Simulation summary

Formula; System; Theory; Shortest Sb-Sb internuclear distance in the cluster [angstrom]; Closest contact with a surface Se atom [angstrom]; Q_Bader of the cluster [e]; m_s of the cluster (Hirshfeld, net) [Bohr magnetons]; Adhesion energy relative to the free cluster frozen in its supported geometry (positive = bound) [eV]
Sb3 cluster adsorbed on monolayer MoSe2; lowest flat-lying form; r2SCAN+rVV10; 2.71; 3.35; 0.13; 0.9; 0.66